First-principles data

At the PBE level, fcc Ir (space group Fm-3m) shows a lattice constant a of 3.873 Å, a density of 21.97 g/cm³, a mean distance to the nearest neighbour of 2.739 Å and a mean distance from Ir to its 12 nearest neighbours of 2.739 Å. When it is measured, a = 3.82 Å (fcc) and the density is 22.5 g/cm³ (given as specific gravity).

According to LDA, a two-dimensional (2D) nanosheet of ordered In₀.₅Ga₀.₅S (two layers, turned 180°, S over Ga) (remark: doubtful) has an ionization energy of 5.79 eV.